Calculated properties

With MACE-MPA-0 (machine-learned potential), we obtain for BaLi4Sb2 (#166) a compression modulus of 28 GPa. Calculations on NaPb4Ta3O12 (#229) (in the NaBa4Ta3O12 lattice) with HSE06 hybrid DFT yield a theoretical energy gap of 3.41 eV. Calculations on LaLuSe3 (#62) with sX-LDA yield a theoretical energy gap of 2.41 eV. Calculations on Cs3TiF6 (I4/mmm) with DFT-LDA yield a volume of 19.7 Å3/atom. With HSE06 hybrid DFT, we obtain for B4NP2As (P3m1) a theoretical energy gap of 0.93 eV. With DFT-LDA, we obtain for VRhTe (#216) a D(E) averaged from about 0.2 eV below to about 0.2 eV above E_F of 1.331 states/eV per atom, a mean carrier speed at the Fermi energy of 1.732 10⁵ m/s, a spin polarization near the Fermi level of 99.89 % and a largest single-site spin moment (m_max) of 2.204 μ_B. With r2SCAN meta-GGA, we obtain for YSc2Al2N5 (#160) a ΔH_f of -1.72 eV per atom. Calculations on InAl2N2Sb (P3m1) with HSE06 hybrid DFT yield a D(E) averaged from about 0.2 eV below to about 0.2 eV above E_F of 0.151 states/eV per atom. With PET-OMat-S (machine-learned potential), we obtain for U2Cu4Bi5 (#139) (remark: not the ground state) a compression modulus of 63 GPa. With DFT (PBEsol), we obtain for NaBiTi2O6 (#146) (remark: doubtful) a CBM effective mass of 1.51 mₑ. Calculations on BaSrCa2Bi2O (#107) with SCAN yield a CBM effective mass of 0.17 mₑ. Calculations on HgPb3S3Se (#160) with HSE12 yield a theoretical energy gap of 1.19 eV. With DFT (PBEsol), we obtain for rock salt BaO (applied [001]–[110] shear of +1.5%) a strain energy per atom of 0.514 meV per atom and a stress in shear of 0.520 GPa. With SevenNet-0 (machine-learned potential), we obtain for Ir2Sb5O12 (#12) a volume of 13.8 Å3/atom. With HSE06 hybrid DFT, we obtain for Au3Cu7 (C2/m) a theoretical energy gap of 0.00 eV. With r2SCAN meta-GGA, we obtain for SrTlO6Cl (#149) a polycrystalline shear modulus in the Voigt-Reuss-Hill approximation of 33.61 GPa, a modulus of elasticity (Hill average) of 89.58 GPa, an elastic stiffness constant C11 of 183.2 GPa, an elastic stiffness constant C12 of 119.0 GPa, an elastic stiffness constant C13 of 44.48 GPa and an elastic stiffness constant C33 of 99.12 GPa.